DFT results

LAK on r2SCAN geometries gives SrTiO3 in the cubic Pm-3m structure with 12.5% of the Ti atoms replaced by Mo (2.1×10²¹ cm⁻³) (neutral dopants in a periodic supercell, undoped r2SCAN lattice parameters, without SOC) (remark: not checked against measurements; its carriers are neither clearly free nor bound) a mean energy of the minority-spin Mo d level in the conduction band (above the valence band edge) of 4.89 eV, a bottom of the minority-spin Mo d level in the conduction band (above the valence band edge) of 4.25 eV, a top of the minority-spin Mo d level in the conduction band (above the valence band edge) of 5.35 eV, a filling of the minority-spin Mo d level in the conduction band of 0.0 % and a share on Mo of the minority-spin Mo d level in the conduction band of 28 %. LAK on r2SCAN geometries predicts that MgZnO2:Mo (Pmc2₁, No. 26) with Mo substituting for 3.12% of the Zn (6.6×10²⁰ cm⁻³) (ordered alloy, periodic array of neutral dopants, at the undoped r2SCAN lattice, site symmetry 1, no spin-orbit coupling) (remark: not checked against measurements; another form is close in energy, and other methods may prefer it) has a mean energy of the minority-spin Mo d level in the conduction band (above the valence band edge) of 4.86 eV, a bottom of the minority-spin Mo d level in the conduction band (above the valence band edge) of 4.44 eV, a top of the minority-spin Mo d level in the conduction band (above the valence band edge) of 5.79 eV, a filling of the minority-spin Mo d level in the conduction band of 0.0 % and a share on Mo of the minority-spin Mo d level in the conduction band of 62 %.